First-principles data

[SevenNet-l3i5+D3(BJ) (machine-learned potential)] rutile SnO2, -1% uniaxial strain along [001]: energy relative to the unstrained cell = 1.077 meV/atom, uniaxial stress, positive in tension = -2.794 GPa
[PBEsol] NbP (I41md), -2.4% biaxial strain in the (100) plane, other dimensions held: energy relative to the unstrained cell = 26.62 meV/atom, mean in-plane stress, positive in tension = -11.86 GPa
[PBEsol] tetragonal SrHfO3 (No. 140), -0.75% biaxial strain in the (001) plane: energy relative to the unstrained cell = 1.492 meV/atom, mean in-plane stress, positive in tension = -2.377 GPa
[GFN1-xTB (tight binding)] SnSi2Ge3 (P3m1), -1.6% biaxial strain in the (11-20) plane: energy relative to the unstrained cell = 4.723 meV/atom, mean in-plane stress, positive in tension = -1.858 GPa
[SevenNet-l3i5 (machine-learned potential)] ordered Cd0.25Zn0.75S0.25Se0.75 (No. 160), -1% uniaxial strain along [1-100]: energy relative to the unstrained cell = 0.406 meV/atom, uniaxial stress, positive in tension = -0.531 GPa
[MACE-MPA-0 (machine-learned potential)] ordered PtPdGe0.5Si1.5 (No. 6), +3% shear strain between [100] and [010]: energy relative to the unstrained cell = 2.637 meV/atom, shear stress = 1.827 GPa
[r2SCAN] Ba2SrTi3O9 (No. 123), +1% uniaxial strain along [001]: energy relative to the unstrained cell = 1.014 meV/atom, uniaxial stress, positive in tension = 2.562 GPa
[PET-OMAD-S+D3(BJ) (machine-learned potential)] MgZrTa2O8 (Cm), +3% biaxial strain in the (001) plane: energy relative to the unstrained cell = 18.71 meV/atom, mean in-plane stress, positive in tension = 8.078 GPa
[LDA] cubic BaZrO3 (No. 221), +0.8% uniaxial strain along [111]: energy relative to the unstrained cell = 0.590 meV/atom, uniaxial stress, positive in tension = 1.810 GPa
[CHGNet 0.3.0+D3(BJ) (machine-learned potential)] Al4SbAs3 (P-43m), -3% uniaxial strain along [001]: energy relative to the unstrained cell = 0.378 meV/atom, uniaxial stress, positive in tension = -0.224 GPa
[PET-OMAD-S (machine-learned potential)] AuAg9InSn (No. 99), +1% uniaxial strain along [001]: energy relative to the unstrained cell = 0.316 meV/atom, uniaxial stress, positive in tension = 0.572 GPa
[rev-vdW-DF2] NbMoTe4 (No. 187), +2.4% biaxial strain in the (0001) plane (remark: doubtful): energy relative to the unstrained cell = 11.80 meV/atom
[PET-OMAD-S (machine-learned potential)] ordered AlP0.8As0.2 (No. 82), -3% biaxial strain in the (001) plane, other dimensions held: energy relative to the unstrained cell = 22.07 meV/atom, mean in-plane stress, positive in tension = -6.035 GPa
[LDA] berlinite (AlPO4) (No. 152), -1.5% uniaxial strain along [11-20]: energy relative to the unstrained cell = 0.488 meV/atom, uniaxial stress, positive in tension = -0.828 GPa
[SevenNet-l3i5+D3(BJ) (machine-learned potential)] Zn2PCl (No. 156), +3% biaxial strain in the (0001) plane: energy relative to the unstrained cell = 13.39 meV/atom, mean in-plane stress, positive in tension = 2.985 GPa
[rigid-ion Morse (force field)] ordered Sn0.5Ge0.25Si0.25O2 (No. 35), -2.4% biaxial strain in the (010) plane: energy relative to the unstrained cell = 22.09 meV/atom, mean in-plane stress, positive in tension = -14.92 GPa